* LaTaN$_{2}$S (#99), light: lamp, lifetime: 1, gap: HSE06, bands: semilocal: AMSET (on r2SCAN's bands) electron drift mobility in the PV cell 76.5 cm²/Vs, μ$_{p}$ in the cell 12.7 cm²/Vs
* Cd$_{3}$BeTe$_{4}$ (#36): AMSET (on r2SCAN's bands) electron drift mobility in the PV cell 401.4 cm²/Vs, μ$_{p}$ in the cell 39.3 cm²/Vs